Calculated properties

vdW-DF-C09 gives ZrSi5N8 (space group Pm) (on the lattice of GeSi5N8) (remark: doubtful) an electron effective mass of 1.07 electron masses.

PBE gives ZrAs (space group Fm-3m) (+1.5% biaxial strain in the (001) plane) (remark: doubtful) an energy relative to the unstrained cell of 7.550 meV/atom.

r²SCAN predicts that PtSn2ZrSe8 (space group C2/m) has a volume of 26.2 Å³ per atom.

PBEsol gives GeSi3 (space group C2/m) (at 2 GPa) a calculated smallest direct gap of 0.772 eV.